Computed values

## SnS2 (tin(IV) sulfide), 2D sheet, parallel-stacked bilayer with S directly above non-interfacial S
PBE+D3(BJ) results
adhesion energy between the two layers: 0.305 J/m²

## PtS2 (platinum(IV) sulfide), 2D sheet, 2L, parallel orientation, S eclipsing S
PET-OMat-S+D3(BJ) (machine-learned potential) results
adhesion energy between the two layers: 0.255 J/m²

## WSSe, 2D sheet, 2L, θ = 180°, S atop W
PET-OMat-S+D3(BJ) (machine-learned potential) results
adhesion energy between the two layers: 0.530 J/m²

## SbGaSe2S, 2D sheet, bilayer, 0° twist, Se atop S
PBE+D3 results
remark: doubtful: it includes the strain energy of another functional's geometry
adhesion energy between the two layers: 0.208 J/m²

## ZrS2 (zirconium(IV) sulfide), 2D sheet, parallel-stacked bilayer with S directly above non-interfacial S
PET-MAD-S 1.6+D3(BJ) (machine-learned potential) results
adhesion energy between the two layers: 0.337 J/m²

## PtO2, sheet, two layers, turned 180°, O over a deeper O
LDA results
adhesion energy between the two layers: 0.211 J/m²

## SbBiSeTe2, 2D sheet, double layer, interlayer rotation 180°, Te–Te eclipsed across the interface
PBEsol+D3 results
adhesion energy between the two layers: 0.231 J/m²

## Bi2Te3 (bismuth(III) telluride), 2D sheet, bilayer, 0° twist, Te atop Bi
PBE+D3(BJ) results
adhesion energy between the two layers: 0.373 J/m²